Calculated properties

Within HSE06 on r²SCAN geometries, an In atom (bonded to 5 O; 3.96 Å from the defect) at an O vacancy (charge +2; the missing O was bonded to 1 Ga and 2 Zn; nearest metals Zn at 2.2 Å, Ga at 2.3 Å, Zn at 2.5 Å, Zn at 3.1 Å and Ga at 3.7 Å) in amorphous InGaZnO4 with a low mass density of 5.53 g cm⁻³ (remark: such values missed their lab check, which had only other elements; a learned potential made the glass) is found to have a QCC C_Q for In-115 of -272 MHz.